Simulation summary

Crystal & Theory & Remark & Result \\
\hline
amorphous Ta59Ba32Nb9 oxide & r2SCAN with HSE06's shift & a learned potential made the glass & computed Tauc gap 4.89 eV; refractive index n at λ = 633 nm 1.937 \\
a-Ge$_{0.15}$Te$_{0.42}$Se$_{0.43}$ & r2SCAN with HSE06's shift & a learned potential made the glass & refractive index n at λ = 1550 nm 3.440 \\
a-Ga$_{0.17}$Ge$_{0.06}$Sb$_{0.27}$Te$_{0.5}$ & r2SCAN+rVV10 & a learned potential made the glass & density (d) 5.663 g/cm3; modulus of elasticity 27.0 GPa; mean coordination number ⟨r⟩ 2.99; average distance between bonded atoms 2.764 Å; formation energy -0.0920 eV per atom \\
a-Hf$_{0.49}$La$_{0.4}$Ti$_{0.11}$O$_{1.8}$ & r2SCAN+rVV10 & a learned potential made the glass & density (d) 7.509 g/cm3; modulus of elasticity 116 GPa; average cation coordination 6.51; average distance between bonded atoms 2.268 Å; formation energy -3.73 eV per atom \\
amorphous As50S50 & r2SCAN & a learned potential made the glass & total dielectric constant (electronic + ionic) 8.52 \\
a-Zn$_{0.62}$Sn$_{0.23}$In$_{0.15}$O$_x$ & r2SCAN+rVV10 & a learned potential made the glass & density (d) 6.093 g/cm3; modulus of elasticity 101 GPa; average cation coordination 4.86; average distance between bonded atoms 2.041 Å; formation energy -1.64 eV per atom \\
a-Ge$_{0.23}$Te$_{0.4}$Se$_{0.37}$ & r2SCAN with HSE06's shift & a learned potential made the glass & refractive index n at λ = 1550 nm 3.211 \\
a-Hf$_{0.6}$Zr$_{0.33}$Sr$_{0.07}$O$_{1.93}$ & r2SCAN & a learned potential made the glass & total dielectric constant (electronic + ionic) 20.2 \\